Computed values

With r2SCAN, we obtain for a (100) slab of PbCd2O4 (No. 55) a surface formation energy of 1.10 J m⁻².

Calculations on AlI3Cl6 (P-1) with r2SCAN yield a modulus of rigidity of 1 GPa and an E of 4 GPa.